First-principles data

Al1 Ba1 Ca1 Pt1 [R3m]
functional: DFT (PBEsol)
min. optical phonon freq. at Γ (imag. as negative): 54.10 cm⁻¹
ρph(300 K) in the ab plane: 56.88 micro-ohm cm
phonon-limited electrical resistivity ρc at room temperature: 104.6 micro-ohm cm
e-ph coupling constant: 0.617
mean free path le of conduction electrons at room temperature: 3.263 nm

TiRu2Ge [Fm-3m]
functional: DFT (r2SCAN)
min. optical phonon freq. at Γ (imag. as negative): 206.6 cm⁻¹